r2SCAN gives the Hf adatom on the mixed Al/Hf-terminated HfAl(001) surface (CrB structure) (surface reconstruction not considered) (remark: not checked against measurements; its lowest form is Hf on Al's site plus Al adatom; uses lower magnetic states in which it wasn't relaxed; this ideal face wouldn't be stable in equilibrium) a Vineyard attempt frequency (along [100]) of 73 THz and a magnitude of the saddle's imaginary frequency (along [100]) of 2.6 THz. r2SCAN gives the Si vacancy on Si-terminated fluorite NiSi2(311) (ideal bulk truncation, energetically most favorable termination) (remark: not checked against measurements; a lower form of the defect may exist; this ideal face wouldn't be stable in equilibrium) a Vineyard attempt frequency (along [0-11]) of 67 THz and a magnitude of the saddle's imaginary frequency (along [0-11]) of 1.8 THz. r2SCAN gives the Al vacancy on Al-terminated θ-CuAl2(110) (top atoms shifted to the lowest form found in the cut's own cell) (remark: not checked against measurements; the path runs obliquely to this direction) a Vineyard attempt frequency (across [1-11]) of 5.4 THz and a magnitude of the saddle's imaginary frequency (across [1-11]) of 2.0 THz. r2SCAN gives the Si vacancy on Si/Ti-terminated FeB-type TiSi(001) (ideal cut, lowest-energy termination) (remark: not checked against measurements; may include the magnetism of the slab's underside; uses lower magnetic states in which it wasn't relaxed; this ideal face wouldn't be stable in equilibrium) a Vineyard attempt frequency (along [010]) of 240 THz and a magnitude of the saddle's imaginary frequency (along [010]) of 2.5 THz. r2SCAN predicts that the aluminum vacancy on the Al/Lu-terminated (100) surface of Cu3Au-type Al3Lu (ideal bulk truncation, energetically most favorable termination) (remark: not checked against measurements; uses lower magnetic states in which it wasn't relaxed) has a Vineyard attempt frequency of 110 THz and a magnitude of the saddle's imaginary frequency of 3.0 THz. r2SCAN predicts that the Ta vacancy on Al/Ta-terminated D022 Al3Ta(112) (ideal cut) (remark: not checked against measurements; uses lower magnetic states in which it wasn't relaxed) has a Vineyard attempt frequency (along [11-1]) of 1400 THz and a magnitude of the saddle's imaginary frequency (along [11-1]) of 1.6 THz. r2SCAN gives the Ru adatom on Ru/Si-terminated CsCl-type RuSi(211) (ideal cut) (remark: not checked against measurements; its lowest form is Ru on Si's site plus Si adatom; may include the magnetism of the slab's underside; uses lower magnetic states in which it wasn't relaxed; this ideal face wouldn't be stable in equilibrium) a Vineyard attempt frequency (along [01-1]) of 90 THz and a magnitude of the saddle's imaginary frequency (along [01-1]) of 0.9 THz. r2SCAN predicts that the Si adatom on Si-terminated CuAl2-type Ta2Si(211) (top atoms shifted to the lowest form found in the cut's own cell) (remark: not checked against measurements; a lower path may exist; this form of the face wouldn't be stable in equilibrium) has a Vineyard attempt frequency (across [-111]) of 12 THz and a magnitude of the saddle's imaginary frequency (across [-111]) of 3.1 THz.